{"compound": "TiRuIr2O8", "space_group": "#35", "system": "under uniaxial strain of +1.6% in the [010] direction, other dimensions fixed", "method": "PBE", "DOS near EF (about ±0.4 eV) [states/eV per atom]": 0.506, "elastic strain energy [meV per atom]": 3.676, "tension-positive uniaxial stress [GPa]": 7.077}
{"compound": "lithium calcium orthosilicate", "space_group": "#152", "method": "MACE-MPA-0 (machine-learned potential)", "elastic stiffness constant C44 [GPa]": 61.42, "νH": 0.231, "isotropic aggregate VP [km s⁻¹]": 7.493, "polycrystalline transverse sound velocity [km s⁻¹]": 4.435, "Debye characteristic temperature from elastic data [K]": 654.7}
{"compound": "ordered GaP0.5As0.5", "space_group": "#156", "system": "under uniaxial strain of +1.6% in the [0001] direction, other dimensions fixed", "method": "GFN1-xTB (tight binding)", "elastic strain energy [meV per atom]": 2.385, "tension-positive uniaxial stress [GPa]": 2.017}
{"compound": "4H-carborundum", "space_group": "#186", "system": "at 3 GPa", "method": "TPSS", "calculated min. direct gap [eV]": 3.462, "measured": "SiC (3C, F-43m) at ambient pressure: smallest direct gap = 6.0 eV (298 K)"}